Crystal & Case & Method & Remark & Breaking N–N bond length [Å] & Mayer bond order of the breaking N-N bond & Ir···N distance, shorter forming bond [Å] & Mayer bond order between Ir and N in the shorter forming bond & Ir···N distance, longer forming bond [Å] & Mayer bond order of the longer nascent Ir–N bond \\
\hline
the transition state of the gas-phase oxidative addition Ir(Me-amd)(CO)2 + N2H4 → Ir(Me-amd)(NH2)2(CO)2 & singlet path; Me-amd: N,N'-dimethylacetamidinate & ωB97X-D3(BJ) & spin-contaminated & 2.01 & 0.59 & 2.00 & 0.79 & 2.23 & 0.49 \\